Calculated properties

KAgB2O4 (Cm) by GGA-PBEsol (remark: doubtful) → directionally averaged hole effective mass (harmonic mean) 3.107 m₀
MgCd3Zn2Se6 (P3m1) by PBEsol+D3 → directionally averaged hole effective mass (harmonic mean) 0.273 m₀
B7N4P3 (I-4m2) by GFN1-xTB (tight binding) (remark: doubtful) → directionally averaged hole effective mass (harmonic mean) 0.519 m₀
HgPb2I2Cl2 (Cm) by r2SCAN meta-GGA → directionally averaged hole effective mass (harmonic mean) 0.601 m₀, frequency of the highest optical mode at Γ in the computed cell 181.9 cm-1
MgZn7S8 (P3m1) by mTASK → directionally averaged hole effective mass (harmonic mean) 0.541 m₀
In5GaSe6 (Cm) by rVV10 → directionally averaged hole effective mass (harmonic mean) 0.264 m₀, G_VRH 14.05 GPa, aggregate Young's modulus Y (VRH) 35.95 GPa, frequency of the highest optical mode at Γ in the computed cell 237.5 cm-1, mixing energy relative to GaSe and InSe in the C2/m structure 5.013 meV per atom, ν_VRH 0.280
Sr2TlInBr5Cl (P1) by GGA-PBEsol (remark: doubtful: two programs disagree under PBEsol) → directionally averaged hole effective mass (harmonic mean) 5.258 m₀
ZnCd3C4N8 (R-3m) by r2SCAN meta-GGA → directionally averaged hole effective mass (harmonic mean) 0.737 m₀, mixing energy relative to CdCN2 and ZnCN2 in the R-3m structure 13.77 meV per atom
YAuSSe (Cmm2) by r2SCAN+SOC → directionally averaged hole effective mass (harmonic mean) 0.645 m₀
CdZnSn2O6 (R3) by HISS (remark: doubtful) → directionally averaged hole effective mass (harmonic mean) 2.803 m₀
CdMg3O4 (P-4m2) by r2SCAN meta-GGA (remark: doubtful) → directionally averaged hole effective mass (harmonic mean) 1.399 m₀
Rb2SF4Br2 (I4/mmm) by r2SCAN meta-GGA (remark: doubtful) → directionally averaged hole effective mass (harmonic mean) 0.609 m₀
Na2N3Br (P4/mbm) by GGA-PBEsol (remark: doubtful) → directionally averaged hole effective mass (harmonic mean) 1.308 m₀
Sc3GaAl2N6 (P3m1) by SCAN+rVV10 (remark: doubtful) → directionally averaged hole effective mass (harmonic mean) 0.870 m₀
K3In2I5 (I4/mmm) by r2SCAN meta-GGA → directionally averaged hole effective mass (harmonic mean) 0.414 m₀
half-Heusler NbIrSn by DFT-LDA (remark: doubtful) → directionally averaged hole effective mass (harmonic mean) 0.375 m₀
MgSnSeO6 (P312) by DFT-LDA (remark: doubtful) → directionally averaged hole effective mass (harmonic mean) 3.587 m₀
Ti3S5O (P31m) by r2SCAN+D3(BJ) → directionally averaged hole effective mass (harmonic mean) 0.415 m₀, frequency of the highest optical mode at Γ in the computed cell 473.0 cm-1
Ba4SbTe2Cl (I4/mmm) by mBEEF → directionally averaged hole effective mass (harmonic mean) 0.478 m₀
Al2BP3 (I-4m2) by GGA-PBEsol → directionally averaged hole effective mass (harmonic mean) 0.331 m₀
RbAuSe (Cmcm) by vdW-DF-C09 (remark: doubtful: it relaxed to a cell whose proportions differ from the given one's by over 8%) → directionally averaged hole effective mass (harmonic mean) 0.789 m₀
KNaYScSe4 (P2/m) by r2SCAN+D3(BJ) → directionally averaged hole effective mass (harmonic mean) 0.432 m₀
Rh4Bi4Se3S (R3) by TASK → directionally averaged hole effective mass (harmonic mean) 0.328 m₀
Y2H2O2SeS (Pm) by DFT-LDA (remark: doubtful) → directionally averaged hole effective mass (harmonic mean) 0.930 m₀
YCuS2 (P2/m) by r2SCAN+D3(BJ) → directionally averaged hole effective mass (harmonic mean) 0.538 m₀
RbNaMg2As2 (P4mm) by GGA-PBEsol → directionally averaged hole effective mass (harmonic mean) 0.592 m₀, G_VRH 14.48 GPa, aggregate Young's modulus Y (VRH) 35.96 GPa, single-crystal elastic constant C11 69.48 GPa, single-crystal elastic constant C12 6.79 GPa
BaPdO3 (C2/m) by LMBJ (remark: doubtful) → directionally averaged hole effective mass (harmonic mean) 3.107 m₀
Hf5GeN8 (R-3m) by mBEEF → directionally averaged hole effective mass (harmonic mean) 0.619 m₀, mixing energy relative to Ge3N4 and Hf3N4 in the Fd-3m structure 100.2 meV per atom
Cs2Rb2BeAs2 (R-3m) by GGA-PBEsol → directionally averaged hole effective mass (harmonic mean) 1.248 m₀, G_VRH 5.90 GPa, aggregate Young's modulus Y (VRH) 15.63 GPa, single-crystal elastic constant C11 24.56 GPa, single-crystal elastic constant C12 10.39 GPa, single-crystal elastic constant C13 7.31 GPa
Ga4Se2TeS3 (P1) by BLYP → directionally averaged hole effective mass (harmonic mean) 0.838 m₀
Zn3Ga3Te2SeI3 (P31m) by MS-PBEl → directionally averaged hole effective mass (harmonic mean) 0.406 m₀
MgZnSe2 (R-3m) by PBEsol+U (remark: doubtful) → directionally averaged hole effective mass (harmonic mean) 0.538 m₀